Crystal; Case; Theory; Result
association complex formed by RhCl3 and BBr3 in the gas phase before they exchange ligands to yield RhBrCl2 and BBr2Cl; singlet state; ωB97X-D3(BJ); "d(B–Cl) for the bond formed by the reaction 3.63 Å; B–Cl Mayer BO (bond made in the reaction) 0.00"
bimolecular gas-phase exchange BBr3 + BCl3 → BBr2Cl + BBrCl2; -; ωB97X-D3(BJ); "interatomic distance R(B-Cl) of the newly created bond in the first product 1.73 Å; BO_Mayer(B–Cl) of the new bond in product 1 1.36; Hirshfeld partial charge on the B atom of the first product 0.11 e; d(B–Br) of the new bond in the second product 1.90 Å; Mayer bond order of the new B-Br bond in the second product 1.34; Hirshfeld partial charge q(B) in the second product 0.14 e"